Calculated properties

Ba2GeHg4O14Si3 (Pm, no. 6) by DFT-r2SCAN => mean distance from the Hg site to its 4 nearest neighbours 2.270 Å
Hg5S2Te4Zn (Cm, no. 8) by DFT-r2SCAN => mean distance from the Hg site to its 4 nearest neighbours 2.754 Å